With PBE+rVV10L, we obtain for a corundum-type indium sesquioxide(0001) slab (4.9 Å thin film) (remark: doubtful: it includes the strain energy of another functional's geometry) a surface energy per unit area of 1.28 J/m^2.